First-principles data

Within DFT-r2SCAN, CuGaF₆ in R-3 is found to have an electron effective mass in the ab plane of 15 m_e. Y3VO5(OH)3 in P21/m was studied in r2SCAN+U, where its electron effective mass at 7° from the c axis equals 3.5 m_e, its electron effective mass along the b axis equals 7.1 m_e and its electron effective mass m* along a direction tilted 7° from the reciprocal axis a* equals 8.7 m_e.